Computed values

Crystal, Space group, Method, Result
IrSb₂, "P2₁/c, no. 14", DFT (r2SCAN), rate of change of band-gap energy with temperature at room temperature -0.56 meV/K; band gap ZPR -66 meV; ΔEg at room temperature relative to the static-lattice gap -193 meV; temperature-induced bandgap shift from 0 K to 300 K -127 meV; Tr(ε∞)/3 21.10
Cu₃N, "Pm3̄m, no. 221", DFT (r2SCAN), implicit (volume expansion) part of the temperature derivative of the energy gap at room temperature 0.02 meV/K; lattice expansion contribution to the zero-point renormalization of the band gap 23 meV; implicit (lattice dilation) shift of Eg at room temperature from its static-lattice value 23 meV
CaGeO₃ wollastonite, "P1̄, no. 2", DFT (r2SCAN), (∂Eg/∂T)_V at room temperature -1.14 meV/K; constant-volume zero-point band-gap renormalisation -640 meV; vibrational correction to the static bandgap at room temperature without lattice expansion -839 meV
BeAs2, C2/c, DFT (r2SCAN), rate of change of band-gap energy with temperature at room temperature -0.23 meV/K; band gap ZPR -61 meV; ΔEg at room temperature relative to the static-lattice gap -103 meV; temperature-induced bandgap shift from 0 K to 300 K -42 meV; Tr(ε∞)/3 11.60
trigonal YOF, -, DFT (r2SCAN), rate of change of band-gap energy with temperature at room temperature -0.90 meV/K; band gap ZPR -734 meV; ΔEg at room temperature relative to the static-lattice gap -860 meV; temperature-induced bandgap shift from 0 K to 300 K -126 meV; Tr(ε∞)/3 3.20
larnite (Ca₂SiO₄), -, DFT (r2SCAN), (∂Eg/∂T)_V at room temperature -1.34 meV/K; constant-volume zero-point band-gap renormalisation -823 meV; vibrational correction to the static bandgap at room temperature without lattice expansion -1049 meV
Cu₂AlBS₄, "I4̄, no. 82", DFT (r2SCAN), (∂Eg/∂T)_V at room temperature -0.23 meV/K; constant-volume zero-point band-gap renormalisation -98 meV; vibrational correction to the static bandgap at room temperature without lattice expansion -136 meV
YSc₃O₆, "P2₁/m, no. 11", DFT (r2SCAN), rate of change of band-gap energy with temperature at room temperature -0.23 meV/K; band gap ZPR -394 meV; ΔEg at room temperature relative to the static-lattice gap -414 meV; temperature-induced bandgap shift from 0 K to 300 K -20 meV; Tr(ε∞)/3 4.50
ZnSnSbP, "Cc, no. 9", DFT (r2SCAN), implicit (volume expansion) part of the temperature derivative of the energy gap at room temperature -0.07 meV/K; lattice expansion contribution to the zero-point renormalization of the band gap -20 meV; implicit (lattice dilation) shift of Eg at room temperature from its static-lattice value -31 meV
Ag₃P₁₁, "Cm, no. 8", DFT (r2SCAN), rate of change of band-gap energy with temperature at room temperature -0.22 meV/K; band gap ZPR -53 meV; ΔEg at room temperature relative to the static-lattice gap -92 meV; temperature-induced bandgap shift from 0 K to 300 K -39 meV; Tr(ε∞)/3 10.50
Bi2O2Se, I4/mmm, DFT (r2SCAN), (∂Eg/∂T)_V at room temperature 0.06 meV/K; constant-volume zero-point band-gap renormalisation -107 meV; vibrational correction to the static bandgap at room temperature without lattice expansion -67 meV
MgBe₂Se₃, "Cc, no. 9", DFT (r2SCAN), (∂Eg/∂T)_V at room temperature -0.44 meV/K; constant-volume zero-point band-gap renormalisation -160 meV; vibrational correction to the static bandgap at room temperature without lattice expansion -237 meV
Cu₂BeSnTe₄, "I4̄, no. 82", DFT (r2SCAN), rate of change of band-gap energy with temperature at room temperature -0.15 meV/K; band gap ZPR -25 meV; ΔEg at room temperature relative to the static-lattice gap -58 meV; temperature-induced bandgap shift from 0 K to 300 K -33 meV; Tr(ε∞)/3 13.20
chalcopyrite CuBSe2, I-42d, DFT (r2SCAN), (∂Eg/∂T)_V at room temperature -0.16 meV/K; constant-volume zero-point band-gap renormalisation -74 meV; vibrational correction to the static bandgap at room temperature without lattice expansion -98 meV
ScGa₃N₄, "Cm, no. 8", DFT (r2SCAN), rate of change of band-gap energy with temperature at room temperature -0.52 meV/K; band gap ZPR -275 meV; ΔEg at room temperature relative to the static-lattice gap -366 meV; temperature-induced bandgap shift from 0 K to 300 K -91 meV; Tr(ε∞)/3 5.80
BeGeAs2, I-42d, DFT (r2SCAN), rate of change of band-gap energy with temperature at room temperature -0.27 meV/K; band gap ZPR -53 meV; ΔEg at room temperature relative to the static-lattice gap -108 meV; temperature-induced bandgap shift from 0 K to 300 K -55 meV; Tr(ε∞)/3 11.10